Calculated properties

NiAs-type SnCu / r²SCAN+SOC / theoretical bandgap energy 0.00 eV
ordered AlP0.5As0.25Sb0.25 (Amm2, no. 38), biaxial ε_∥ = -0.75%, (001) plane / M06-2X / theoretical bandgap energy 3.18 eV
MoIr (P4/mmm, no. 123) / AM05 / theoretical bandgap energy 0.00 eV; vs expt.: MoIr (Pmma): band gap 0 eV (a metal, no gap)
ordered Cd0.75Zn0.25Te0.75S0.25 (Pmm2, no. 25) / HSE06 / theoretical bandgap energy 1.25 eV
SrPb3Se4 (Cmmm, no. 65) / RS-DDH / theoretical bandgap energy 1.10 eV
Ag4Hg2Si2Te5Se3 (P1) / r²SCANh+SOC (remark: doubtful: this method may have relaxed the cell to another structure than the given one) / theoretical bandgap energy 1.26 eV
h-BN (P6_3/mmc, no. 194), biaxial ε_∥ = +2.4%, (0001) plane / MN15 / theoretical bandgap energy 6.90 eV; vs expt.: unstrained BN (hexagonal, P63/mmc): band gap 6.4 eV (approximate)
ordered SrSe0.8Te0.2 (I4/m, no. 87) / DD-r²SCANH / theoretical bandgap energy 3.63 eV